Ba3Zn4 (Immm) by r2SCAN -> incompressibility 18 GPa
Mo4Ni3 (P6/mmm) by r2SCAN -> rms Fermi velocity 3.86 10⁵ m/s, ωp (E ∥ a) 4.43 eV, Drude plasma frequency for E ∥ b 4.43 eV, c-axis plasma frequency 5.61 eV
Mg3CdO4 (Cmmm), carriers: electrons by PBEsol, with the gap widened to HSE06's -> ε∞ (scissor-corrected to the HSE06 gap) 3.5, static relative permittivity εr with the bandgap opened to match HSE06 14.1
Mg2TeSe (R3m) by Boltzmann equation in r2SCAN+rVV10 -> fraction of the phonon thermal conductivity carried by interband tunneling at 300 K (r2SCAN BTE) 0.51 %, lattice thermal conductivity anisotropy ratio κ_max/κ_min at 300 K (BTE, r2SCAN) 1.26, smallest principal value of the lattice thermal conductivity tensor at 300 K from the Boltzmann transport equation with r²SCAN 10.32 W m-1 K-1, average relative linewidth ⟨Γ/ω⟩ at 300 K from the r2SCAN phonon Boltzmann equation 0.85 %, average κL at 300 K (BTE, r2SCAN) 12.12 W m-1 K-1, average lattice thermal conductivity at 300 K for a grain size of 20 nm (r2SCAN+rVV10) 3.02 W m-1 K-1
CuRuO4 (Cmmm) by r2SCAN -> ρ 6.29 g/cm^3, energy relative to competing phases 24 meV atom⁻¹, E_coh 4.45 eV/atom, electronic DOS g(EF) 0.12 per eV per atom
Ag2CdGeTe4 (I-4) by r2SCAN -> r2SCAN-BTE phonon thermal conductivity at 300 K, maximised over all directions 1.11 W m-1 K-1
CdGeAsP (I2_12_12_1), (010) surface by r2SCAN -> surface energy per unit area 0.73 J m⁻²
X2-Sc2SiO5 by Boltzmann equation in r2SCAN -> fraction of the phonon thermal conductivity carried by interband tunneling at 300 K (r2SCAN BTE) 24.14 %, lattice thermal conductivity anisotropy ratio κ_max/κ_min at 300 K (BTE, r2SCAN) 1.22, κ_lat along the lowest-conductivity axis (T = 300 K, r²SCAN) 3.29 W m-1 K-1, average relative linewidth ⟨Γ/ω⟩ at 300 K from the r2SCAN phonon Boltzmann equation 2.72 %, average κL at 300 K (BTE, r2SCAN) 3.57 W m-1 K-1 [measured: thermal conductivity = 7.5 W/(m K) (monoclinic C2/c, single crystal, 303 K, undoped)]
Sc3SnO (P4/mbm) by derived from Eliashberg theory (on r2SCAN's linear response, with PBEsol's spin-orbit correction) -> thermodynamic critical field Hc at 0 K 0 mT
Sc3S2 (R-3m) by r2SCAN+rVV10 -> ratio of the second-largest to the largest principal plasma energy 0.93, solar absorptivity of a planar surface 45 %, daylight transmittance at a film thickness of 10 nm 48 %, negative of the ratio of the real to the imaginary part of the permittivity at 633 nm 0.59, 633 nm reflectivity 59 %, ΔR between polarizations at 633 nm 5 points
Nd2Ru3Pd (R-3m) by r2SCAN -> atomic volume 18.7 Å3/atom
Hf2ZrN4 (Pnma), (101) surface by r2SCAN+rVV10 -> surface energy per unit area 2.15 J m⁻²
ZrSi2O6 (C2/c) by r2SCAN -> theoretical band gap 5.59 eV
uklonskovite (NaMg(SO4)F·2H2O) by AMSET without the carriers' screening of phonons (r2SCAN's bands fitted to HSE06's, with spin-orbit coupling) -> p-type carrier mobility at 600 K computed with AMSET 0.0 cm² V⁻¹ s⁻¹, maximum p-type power factor at 600 K from AMSET 0.2 μW/(cm K²), AMSET-predicted Seebeck coefficient α at nh = 10¹⁹ cm⁻³ and T = 600 K 582 uV/K, figure of merit zT at 600 K and optimal hole doping, using an assumed value of κl 0.01, hole drift mobility along the second-best axis at T = 600 K from AMSET 0.0 cm² V⁻¹ s⁻¹, intrinsic hole–polar-phonon scattering rate at 600 K 1578.8 per ps
HfTe4 (P4/mcc) by HSE06 -> atomic volume 31.8 Å3/atom
BiAlO3 (Pcca) by r2SCAN -> BTE-calculated LTC along the a axis at 300 K using r2SCAN 5.85 W m-1 K-1, r2SCAN lattice thermal conductivity κL in the b direction at 300 K from the phonon Boltzmann equation 4.56 W m-1 K-1, lattice thermal conductivity κL in the c direction at 300 K from the phonon BTE with the r2SCAN functional 2.72 W m-1 K-1, r2SCAN BTE mean free path Λ50 at 50% thermal conductivity accumulation at 300 K 17.1 nm, average lattice thermal conductivity κL at 300 K without isotope scattering (Boltzmann transport equation, r2SCAN) 4.40 W m-1 K-1, Γ_4ph/Γ_total of heat-carrying phonons at 300 K (r2SCAN, BTE) 11.5 %
Bi2O2(SO4) (C2/c) by r2SCAN -> magnetization M 0.00 Bohr magnetons per atom
AgGaAl4S8 (F-43m) by r2SCAN -> incompressibility 90 GPa
GaC3NH12 (R3m), (10-10) surface by r2SCAN+rVV10 -> surface energy per unit area 0.10 J m⁻²
Ni5Si3 (P6_3/mcm) by phonons alone in r2SCAN, at 300 K -> electron MFP at 300 K (r²SCAN, incl. SOC correction if any) 5.9 nm, phonon-limited electrical resistivity at 300 K (r2SCAN, including any spin-orbit correction) 31.14 μΩ·cm
CaLaCrVO6 (Pc) by r2SCAN+U -> incompressibility 190 GPa
CuSbS (Pnma) by HSE06 -> theoretical band gap 0.71 eV
Ca3CdO4 (Cmmm) by r2SCAN -> atomic volume 13.5 Å3/atom
YAg3Se3 (P-31m) by HSE06 (remark: without LO-TO splitting) -> highest phonon wavenumber at q = 0 (without LO–TO splitting) 184 cm-1
BaMg2In2 (I4/mmm) by r2SCAN+rVV10 -> magnetization M 0.00 Bohr magnetons per atom
NaY2RuO6 (P2_1/c) by time-dependent r2SCAN -> energy of the dominant peak in the electron energy-loss spectrum from time-dependent DFT 36.0 eV
RbBiZnTe3 (Cmcm) by Meep, on r2SCAN with the gap of HSE06 -> flat-lens zone efficiency η under 532 nm illumination 10.1 %
Ti4O3N (Pm-3m) by r2SCAN -> ρ 5.44 g/cm^3, energy relative to competing phases 206 meV atom⁻¹, E_coh 6.38 eV/atom, electronic DOS g(EF) 0.58 per eV per atom
Li4Nb3TeO12 (P1) by r2SCAN -> ρ 4.88 g/cm^3, energy relative to competing phases 49 meV atom⁻¹, E_coh 5.52 eV/atom, electronic DOS g(EF) 0.14 per eV per atom
CuV2O6 (P-1), gap: HSE06 by r2SCAN+U with the gap of HSE06, with independent particles -> film thickness required to reach an optical density of 3 at 193 nm 89 nm, n_film(193 nm) 2.31, 193 nm k value of the film 1.17
SbSeI (Pnma), (101) surface by r2SCAN+rVV10 -> valence band maximum below the vacuum level 6.00 eV
CuAlGeTe4 (I-4) by HSE06 -> theoretical band gap 0.96 eV